Calculated properties

compound	symmetry	case	theory	result
monoclinic Ba2BiTaO6	-	-	MACE-MPA-0 (machine-learned potential)	volume 16.3 Å³/atom
Al1 Ba1 Ga3 Sr1	P3m1, #156	La_Sr defect, substitution level 1/4	PBEsol	density of states within about 0.4 eV of the Fermi level 0.611 states/eV per atom